Within PET-MAD-S 1.6 (machine-learned potential), tetragonal InGa2AlSb4 in I-4 is found to have a formation energy of -0.23 eV per atom.
orthorhombic MgCuO2 in Cmme was studied in r2SCAN+rVV10, where its density of states within about 0.4 eV of the Fermi level equals 0.270 states/eV per atom.
Within GGA-PBEsol, tetragonal V2Pt3Zn in P4/mmm (uniaxial strain ∥ [001]: +1.5%, transverse dimensions constant) (remark: without LO-TO splitting) is found to have a highest zone-center phonon of 302 cm⁻¹.
Within MS-B86bl, hexagonal PdB3 in P-6m2 is found to have a volume of 8.7 Å³ per atom.
Within r2SCAN+SOC, trigonal In2GaAs2Sb in P3m1 (uniaxial strain ∥ [0001]: +1.6%, transverse dimensions constant) (remark: doubtful: the gap is so narrow that the bands may be crossed or inverted) is found to have a theoretical smallest direct gap of 0.023 eV.
Within r²SCAN, Y2HfAs3 in P-3m1 (on the lattice of Y2HfP3) is found to have a resistivity times mean free path, ρλ (along c) of 38.97 10⁻¹⁶ Ω m².
Within optB88-vdW, orthorhombic LaTi2PdRh in Fmm2 (remark: doubtful: it includes the strain energy of another functional's geometry) is found to have an energy of mixing from LaTi2Rh2 and LaTi2Pd2 in the I4/mmm structure of -14.76 meV/atom.
rhombohedral LiIn2NbO6 in R3 was studied in r²SCAN (remark: without LO-TO splitting), where its highest zone-center phonon equals 733 cm⁻¹.
Within HSE06, monoclinic ScBi2S4Br in C2/m (remark: without LO-TO splitting) is found to have a highest zone-center phonon of 310 cm⁻¹.
Within GGA-PBEsol, monoclinic NaC2O2 in C2/m is found to have a static dielectric constant of 5.8.
Within r²SCAN, tetragonal aluminum monoxycarbide in P-4m2 is found to have a lowest optical phonon at the zone centre (negative if imaginary) of 310.0 cm⁻¹, a mean lattice thermal conductivity at 300 K of 54.06 W/(m K), a lattice thermal conductivity across the c axis at 300 K of 61.57 W/(m K), a lattice thermal conductivity along the c axis at 300 K of 39.04 W/(m K) and a mean lattice thermal conductivity at 300 K with a single isotope of each element of 54.18 W/(m K).
rhombohedral LN in R3c (-1% biaxial strain parallel to (11-20)) was studied in GGA-PBEsol, where its energy relative to the unstrained cell equals 1.635 meV/atom and its mean in-plane stress, positive in tension equals -2.530 GPa.
Within EAM (force field), trigonal Ta5W in P-3m1 is found to have a lowest optical phonon at the zone centre (negative if imaginary) of 96.16 cm⁻¹.
monoclinic Pb6Bi3IBr2 in C2/m was studied in r²SCAN (remark: without LO-TO splitting), where its highest zone-center phonon equals 98 cm⁻¹.
cubic TaAu in Pm-3m (superlattice with a 1 + 1 repeat) was studied in rMS-RPBEl, where its density of states within about 0.4 eV of the Fermi level equals 1.137 states/eV per atom.
Within GGA-PBEsol, Li3PS4 in P-43m is found to have a volume of 19.2 Å³ per atom.